DFT results

* one F atom on free-standing graphene with a divacancy rebuilt as three pentagons and three heptagons: transition-state theory on RPBE-D3(0) on r2SCAN+rVV10 geometries (remark: not checked against measurements; bonds of the sheet break open; the atom probably desorbs more easily than it passes; rough, by a factor of ten or more; no tunnelling) log10 of the hopping rate in 1/s over the barrier through the sheet, from the landing position at 25 °C -70.7, log10 of the hopping rate in 1/s over the barrier through the sheet, from the landing position at 400 °C -24.4